DFT results

(100) monoclinic Zr₅Ni₂ surface in C2/c, monoclinic, 7.6 Å thick layer
functional: WC
remark: doubtful: it includes the strain energy of another functional's geometry
E_surf: 1.97 J/m^2

(100) tetragonal TbAg₂Si₂ surface in I4/mmm, tetragonal, 4.1 Å thick layer
functional: SevenNet-0 (machine-learned potential)
E_surf: 1.10 J/m^2